{"compound": "β-gallium(III) oxide", "system": "arsenic atom occupying an oxygen lattice site, As off-center from the threefold O site adjoining two tetrahedrally coordinated Ga, charge state -1, at 1×10²⁰ defects cm⁻³, direction-averaged, excluding scattering by free carriers", "method": "r2SCAN + T-matrix and Boltzmann transport", "remark": "this method missed its lab check on dopants that give free carriers; the defect's scattering is probably a little low", "LTC at 300 K with the defect modelled solely by changes in interatomic force constants [W/m-K]": 14.1}
{"compound": "wurtzite GaN containing 16.7 at.% scandium relative to total cations", "system": "film orientation (0001), +1% biaxial strain, Ga40Sc8N48 simulation cell, one quasi-random structure", "method": "LDA", "remark": "the same calculation in HSE06 missed its lab check", "calculated E_g (counting any defect levels) [eV]": 2.34}
{"compound": "aqueous-phase ligand exchange between [Zr(OH)4(H2O)2] and NH2OH yielding [Zr(NH2O)(OH)3(H2O)2] + H2O", "system": "ligand, in any protonation state: hydroxylamine", "method": "r2SCAN-D4/SMD//B3LYP-D4 with no outer waters", "remark": "not checked against measurements, and ωB97M-V/SMD's mean absolute error on binding constants is 8.1 log units", "log10 equilibrium constant (25 °C)": 2.6}
{"compound": "amorphous Ga-Zn-O with Ga:Zn = 5:1", "system": "Ga atom (bonded to 5 O; 3.59 Å from the defect) at an O vacancy (charge 0; the missing O was bonded to 2 Ga and 1 Zn; nearest metals Ga at 1.6 Å, Ga at 1.8 Å, Zn at 2.5 Å, Ga at 3.0 Å and Ga at 3.3 Å)", "method": "r²SCAN", "remark": "such values missed their lab check; a learned potential made the glass", "⁷¹Ga quadrupolar coupling constant C_Q [MHz]": -17.8, "EFG tensor asymmetry": 0.16}
{"compound": "cyclo[CCHCHCHCH]* → cyclo[CCCHCHCH]* + H* on Mo(110)", "method": "harmonic transition-state theory on rev-vdW-DF2", "remark": "this method missed its lab check on barriers", "log10 of the rate constant of the forward reaction in s⁻¹ at 200 °C": 8.4, "log10 of the rate constant of the forward reaction in s⁻¹ at 300 °C": 9.3, "log10 of the rate constant of the forward reaction in s⁻¹ at 400 °C": 9.9, "log10 of the reverse reaction rate per site in s⁻¹ at unit coverages and 300 °C": 3.8}
{"compound": "H-covered Si(001)-2×1, strained by −1.5% in its plane", "system": "reaction H* + H* → H2(g) (recombinative desorption) at neighbouring atoms of two dimers in one row (Si-H and Si-H), slab model with a 2.29 nm² lateral cell", "method": "transition-state theory on RPBE//r2SCAN+rVV10", "remark": "r2SCAN+rVV10 missed its lab check on barriers", "base-10 logarithm of the barrier-crossing rate constant in s⁻¹ at 400 °C": -1.5, "base-10 logarithm of the barrier-crossing rate constant in s⁻¹ at 600 °C": 2.1, "base-10 logarithm of the barrier-crossing rate constant in s⁻¹ at 800 °C": 4.4, "base-10 logarithm of the barrier-crossing rate constant in s⁻¹ at 1000 °C": 6.0}
{"compound": "peroxide O-O bond arising from self-trapping of holes (net charge +2) in InGaZnO4 glass cooled at 270 K ps⁻¹", "system": "on atoms within a few Å of an O site at the top of the valence band, originally bonded to Zn at 1.95 Å, In at 2.10 Å, Ga at 2.12 Å, Ga at 2.13 Å", "method": "HISS", "remark": "a learned potential made the glass; not checked against measurements, and a related check on crystals missed; a single hole may be bound too weakly; one site in one model; includes a lasting rearrangement of the glass", "correlation energy U [eV]": -0.81}
{"compound": "CuAu-I ordered InGaAs2", "system": "copper atom occupying a gallium lattice site, chemically ordered alloy, most stable configuration at every charge state", "method": "HSE06", "remark": "not checked against measurements", "trap level E_t − E_v (−/2−) [eV]": 0.47, "pressure coefficient of ε(-1/-2) − E_V [meV/GPa]": 9, "pressure coefficient of the depth of the (-1/-2) charge transition level below the conduction band edge [meV/GPa]": 94}
{"compound": "dissociation of Ru(acac)2* into Ru(acac)* and acac* on the Ru(0001) surface", "system": "acac: acetylacetonate", "method": "harmonic transition-state theory on RPBE//rev-vdW-DF2", "log10 of the rate constant of the forward reaction in s⁻¹ at 200 °C": 8.4, "log10 of the rate constant of the forward reaction in s⁻¹ at 300 °C": 9.3, "log10 of the rate constant of the forward reaction in s⁻¹ at 400 °C": 9.9, "log10 of the reverse reaction rate per site in s⁻¹ at unit coverages and 300 °C": -1.7}
{"compound": "amorphous Al2O3 with 7.2 OH/nm²", "system": "reaction [CH3O3S]* + Mo(CO)6 → [CH3O3S]Mo(CO)5* + CO at a full inhibitor layer of methanesulfonic acid (bound by MeSO3H + OH* → CH3SO3* + H2O; 3.6 per nm²), surface cell area 1.11 nm², p = 10 Pa", "method": "transition-state theory on rev-vdW-DF2//r2SCAN+rVV10", "remark": "not checked against measurements; one patch of a glass that a learned potential made; the slab has a lower form; with estimated vibrations", "log10(r_net / s⁻¹) per site at 150 °C, competing reactions neglected": -12.1, "log10(r_net / s⁻¹) per site at 250 °C, competing reactions neglected": -9.6, "log10(r_net / s⁻¹) per site at 350 °C, competing reactions neglected": -7.9}
{"compound": "PF3⁻ formation from gaseous Pd(PF3)3 by electron-induced ion-pair dissociation, leaving Pd(PF3)2⁺", "method": "B2GP-PLYP-D3(BJ)//ωB97X-D3(BJ)", "remark": "not checked against measurements", "minimum energy thermochemically required for the reaction at 0 K [eV]": 10.08}
{"compound": "SnO2 (tetragonal, P42/mnm) with 3.12% Cl occupancy of the O site (1.7×10²¹ cm⁻³)", "system": "periodically repeated neutral impurities of C_2v symmetry, r2SCAN lattice of the pure host, spin-orbit coupling not included", "method": "r²SCAN", "remark": "the same calculation in HSE06 missed its lab check; another form is close in energy, and other methods may prefer it", "calculated dopant-induced band-gap change ΔE_g between host-derived band edges [eV]": -0.005}
{"compound": "C_Pt in PtSi(011) (Si-terminated, site depth 1.0 Å)", "system": "axis convention b < a < c, C relaxes away from the substitutional site", "method": "rev-vdW-DF2", "C z-coordinate relative to the top atoms of the clean slab (positive towards vacuum) [Å]": -1.26, "shift of C from its lattice site [Å]": 0.94, "minimum C–Si interatomic distance [Å]": 1.86, "minimum C–Pt interatomic distance [Å]": 2.27, "net charge on carbon (Bader partitioning) [e]": -2.38, "largest shift in a host atom's position [Å]": 1.07}
{"compound": "the reaction ScI2* + H* → ScI* + HI* on Al/Sc-terminated Al3Sc(111)", "method": "harmonic transition-state theory on rev-vdW-DF2", "remark": "this method missed its lab check on barriers; no saddle, and the path may rise further", "log10 of the site-normalized forward rate constant in s⁻¹ at unit coverages, 200 °C": -13.8, "log10 of the site-normalized forward rate constant in s⁻¹ at unit coverages, 300 °C": -8.8, "log10 of the site-normalized forward rate constant in s⁻¹ at unit coverages, 400 °C": -5.3}
{"compound": "gaseous WOCl4(C2H4)", "system": "name: tetrachloro(ethylene)oxotungsten", "method": "ωB97M-V//ωB97X-D3(BJ)", "positive-ion energy change on relaxing from the neutral's geometry (ion undergoes rearrangement) [eV]": -1.18, "ΔE for anion relaxation from the neutral equilibrium structure [eV]": -0.28}
{"compound": "5-layer stack of WS2 in AbA CaC AbA BaB AbA stacking", "system": "stacking sequence read from the bottom up, capital letters denote anions", "method": "r2SCAN+rVV10", "remark": "not checked against measurements", "E_VBM(Γ) − E_vac (top side) [eV]": -5.340, "fraction of the VBM state localized on layer 1 from the bottom [%]": 5, "fraction of the VBM state localized on layer 2 from the bottom [%]": 22, "fraction of the VBM state localized on layer 3 from the bottom [%]": 38, "fraction of the VBM state localized on layer 4 from the bottom [%]": 28, "fraction of the VBM state localized on layer 5 from the bottom [%]": 6}
{"compound": "an isolated pair of neutral N and Lu atoms", "system": "lowest electronic state found, spin-unrestricted", "method": "scalar-relativistic CCSD(T)", "remark": "unlike r2SCAN's", "net number of unpaired spins at a separation of 0.2 Å": 2, "net number of unpaired spins at a separation of 0.25 Å": 2, "net number of unpaired spins at a separation of 0.35 Å": 2, "net number of unpaired spins at a separation of 0.4 Å": 2, "net number of unpaired spins at a separation of 0.45 Å": 2, "net number of unpaired spins at a separation of 0.7 Å": 0.00}
{"compound": "pair of bare Ru(0001) and, as its reference, amorphous TiO2 with 4.1 OH/nm²", "system": "initial uptake of bis(2,4-dimethylpentadienyl)ruthenium with no inhibitor, 10 Pa precursor partial pressure", "method": "transition-state theory on r2SCAN+rVV10 (no better than guessing on published processes)", "remark": "this method missed its lab check on sticking probabilities; first steps on ideal surfaces, not a film's selectivity; one patch of a glass that a learned potential made; this approach missed its lab check on selectivity; uptake on Ru(0001) may be too high", "log10 uptake rate on Ru(0001) minus log10 uptake rate on TiO2 at 250 °C": 3.7, "log10 uptake rate on Ru(0001) minus log10 uptake rate on TiO2 at 350 °C": 2.9}
{"compound": "gas-phase ligand exchange Pt(MeCp)(CH3)3 + Al(CH3)2Cl → Pt(MeCp)(CH3)2Cl + Al(CH3)3", "method": "ωB97X-D3(BJ)", "entropy of the singlet transition state for step 2 of 2 relative to the separated reactants at 298 K and 1 bar [J/(mol K)]": -205.3, "change in zero-point energy from the free reactants to the transition state of step 2 of 2 on the singlet surface [kJ mol⁻¹]": 1.2}
{"compound": "Mg–W pair (neutral atoms, isolated)", "system": "lowest-lying state found, measured from the free-atom dissociation limit", "method": "scalar-relativistic ωB97M-V", "remark": "not checked against measurements; lacks spin-orbit coupling, which matters here", "interatomic potential at 2.6 Å [eV]": -0.478}
{"compound": "HNEt2 adsorbed on bare Ir(111)", "system": "molecular adsorption, coverage 0.98 nm⁻²", "method": "vdW-DF2", "shortest adsorbate–surface N–Ir distance [Å]": 2.33}
{"compound": "the reaction CHCCCHCHC* → CHCHCCCH* + C* on Ni/Si-terminated NiSi(111)", "method": "harmonic transition-state theory on rev-vdW-DF2", "remark": "this method missed its lab check on barriers", "log10 of the rate constant of the forward reaction in s⁻¹ at 200 °C": -0.4, "log10 of the rate constant of the forward reaction in s⁻¹ at 300 °C": 2.0, "log10 of the rate constant of the forward reaction in s⁻¹ at 400 °C": 3.7}
{"compound": "polar orthorhombic (Pca21) Hf0.5Zr0.5O2 with Ge on 6.25% of the cation sites", "system": "(001) thin film under +1% epitaxial strain, equal biaxial, one Hf15Zr15Ge2O64 SQS supercell, single-domain, Cartesian 1 along the longest lattice vector of the polar cell, 3 along +P with fluorite as the zero of polarization", "method": "r2SCAN+rVV10", "remark": "not checked against measurements", "stiffness tensor element c44 [GPa]": 82, "stiffness tensor element c55 [GPa]": 53, "stiffness tensor element c66 [GPa]": 95}
{"compound": "bare (110) face of tungsten", "system": "reaction HfCp(NMe2)3 → C11H22HfN3* + H* (by C-H scission; HfCp(NMe2)3 = (cyclopentadienyl)tris(dimethylamido)hafnium) at a full inhibitor layer of 1,3-dimethylimidazol-2-ylidene (bound by IMe → C5H7N2* + ½ H2; 3.4 per nm²), less one molecule per cell,, 1.48 nm² of surface per supercell", "method": "rev-vdW-DF2//r2SCAN+rVV10", "remark": "not checked against measurements", "apparent barrier (transition state vs. separated reactants) [eV]": -0.40, "ΔE_TS = E_TS(with inhibitor) − E_TS(without inhibitor), best site on each surface [eV]": 2.27, "reaction energy before product desorption, relative to the separated reactants [eV]": -1.41}
{"compound": "centrosymmetric orthorhombic (Pbcn) HfO2 with Ca dopants on 3.12% of the metal sites and dopant-compensating vacancies on 1.56% of the O sites", "system": "epitaxially strained to the (001) plane of the polar phase at -2% biaxial strain, in its own lowest-energy orientation, single Hf31CaO63 SQS", "method": "HSE06 on r2SCAN+rVV10 geometries", "remark": "not checked against measurements", "energy relative to the polar orthorhombic Pca2_1 film [meV per formula unit]": -16.7}
{"compound": "gas-phase formation of WHF5 and SiHCl2F from WF6 and SiH2Cl2 via ligand exchange", "method": "CCSD(T)//ωB97X-D3(BJ)", "remark": "not checked against measurements; its basis overbinds saddles with such heavy atoms, so the barrier is probably too low", "298 K activation enthalpy for the singlet channel measured from the separated-reactant asymptote [kJ mol⁻¹]": 101.1}
{"compound": "Cu–Mo pair (neutral atoms, isolated)", "system": "lowest-lying state found, measured from the free-atom dissociation limit", "method": "scalar-relativistic PBE0", "remark": "not checked against measurements", "interatomic potential at 0.7 Å [eV]": 558.4, "interatomic potential at 0.8 Å [eV]": 319.7, "interatomic potential at 0.9 Å [eV]": 191.9, "interatomic potential at 1 Å [eV]": 118.6, "interatomic potential at 1.1 Å [eV]": 74.30, "interatomic potential at 1.2 Å [eV]": 46.89}
{"compound": "RhSi", "space_group": "P213", "system": "interstitial C", "method": "r²SCAN", "relaxation volume in a 216-site supercell [Å^3]": 11.0, "d_min(defect–Si) [Å]": 1.78, "Q_Bader(C), defect atom [e]": -1.87}
{"compound": "rock salt GaN with Yb on 16.7% of the cation sites", "system": "stress-free, one quasi-random Ga40Yb8N48 cell", "method": "r2SCAN+rVV10", "mean net Bader charge of Ga [e]": 1.70, "mean net Bader charge of Yb [e]": 1.98, "mean net Bader charge of N [e]": -1.75}
{"compound": "breakdown of CH2CNCH2 already adsorbed on Al-terminated θ-CuAl2(001) into co-products CH2N* and CH2C*", "method": "optB88-vdW//rev-vdW-DF2", "remark": "not checked against measurements; the surface itself rearranges", "surface reaction energy ΔE, each adsorbate in its own cell [eV]": 0.04}
{"compound": "Mo2Cl10 sublimation", "system": "molecular solid, orthorhombic Pnma, 4 formula units per unit cell", "method": "PBE0-D4//rev-vdW-DF2", "remark": "the same calculation in rev-vdW-DF2 missed its lab check on differences between like compounds; the crystal's electronic state is unsure", "electronic sublimation energy (no vibrational corrections) [kJ mol⁻¹]": 119.0, "sublimation enthalpy ΔH_sub at 298 K [kJ mol⁻¹]": 114.2, "static sublimation energy (D4 dispersion term only) [kJ mol⁻¹]": 146.9}
{"compound": "α-cristobalite SiO2(101) with 4.9 single silanols per nm²", "system": "C atom (in a molecule with no bond to the surface; bonded to 3 C) of intact adsorbed benzaldehyde, coverage 0.61 per nm²", "method": "HSE06 ΔSCF on r2SCAN+rVV10 geometries", "remark": "not checked against measurements", "core-level C 1s binding-energy shift (relative to C bonded to 3 C in gaseous benzaldehyde) [eV]": 0.04}